DFT results

Hg2BeTe3 (space group Cmc21) was studied in r2SCAN with spin–orbit coupling, where its valence spin splitting equals 0.00 meV, its valence spin splitting coefficient α equals 0.13 eV Å, its conduction spin splitting equals 0.00 meV and its conduction spin splitting coefficient α equals 0.33 eV Å.
monoclinic F10 Sb2 Sr1 (space group No. 9) was studied in r2SCAN with spin–orbit coupling, where its valence spin splitting equals 0.00 meV and its conduction spin splitting equals 0.00 meV.
Within r2SCAN with spin–orbit coupling, monoclinic Br1 I2 Rb1 (space group No. 8) is found to have a valence spin splitting of 1 meV and a conduction spin splitting of 13 meV.
Within r2SCAN with spin–orbit coupling, orthorhombic I1 O2 Pb1 Sb1 (space group No. 63) is found to have a valence spin splitting of 0.00 meV, a valence spin splitting coefficient α of 0.00 eV Å, a conduction spin splitting of 0.00 meV and a conduction spin splitting coefficient α of 0.00 eV Å.
LuSc(BO3)2 (space group R-3) was studied in r2SCAN with spin–orbit coupling, where its valence spin splitting equals 0.00 meV, its valence spin splitting coefficient α equals 0.00 eV Å, its conduction spin splitting equals 0.00 meV and its conduction spin splitting coefficient α equals 0.00 eV Å.
orthorhombic Br5 Pb1 Rb1 Tl2 (space group No. 71) was studied in r2SCAN with spin–orbit coupling, where its valence spin splitting equals 0.00 meV, its valence spin splitting coefficient α equals 0.00 eV Å, its conduction spin splitting equals 0.00 meV and its conduction spin splitting coefficient α equals 0.00 eV Å.
trigonal Be2 F8 K1 Rb3 (space group No. 164) was studied in r2SCAN with spin–orbit coupling, where its valence spin splitting equals 0.00 meV, its valence spin splitting coefficient α equals 0.00 eV Å, its conduction spin splitting equals 0.00 meV and its conduction spin splitting coefficient α equals 0.00 eV Å.
rhombohedral Ag2 Be2 F7 K1 (space group No. 155) was studied in r2SCAN with spin–orbit coupling, where its valence spin splitting equals 28 meV and its conduction spin splitting equals 0.00 meV.
monoclinic F1 O3 Rb1 U1 (space group No. 11) was studied in r2SCAN with spin–orbit coupling, where its valence spin splitting equals 0.00 meV, its valence spin splitting coefficient α equals 0.00 eV Å, its conduction spin splitting equals 0.00 meV and its conduction spin splitting coefficient α equals 0.00 eV Å.
Within r2SCAN with spin–orbit coupling, orthorhombic Al1 Ba3 F1 O4 (space group No. 62) is found to have a valence spin splitting of 0.00 meV, a valence spin splitting coefficient α of 0.00 eV Å, a conduction spin splitting of 0.00 meV and a conduction spin splitting coefficient α of 0.00 eV Å.
Within r2SCAN with spin–orbit coupling, monoclinic S1 Se1 Te1 Y2 (space group No. 12) is found to have a valence spin splitting of 0.00 meV, a valence spin splitting coefficient α of 0.00 eV Å, a conduction spin splitting of 0.00 meV and a conduction spin splitting coefficient α of 0.00 eV Å.
triclinic AgC₄NH₃I (space group No. 2) was studied in r2SCAN with spin–orbit coupling, where its valence spin splitting equals 0.00 meV, its valence spin splitting coefficient α equals 0.00 eV Å, its conduction spin splitting equals 0.00 meV and its conduction spin splitting coefficient α equals 0.00 eV Å.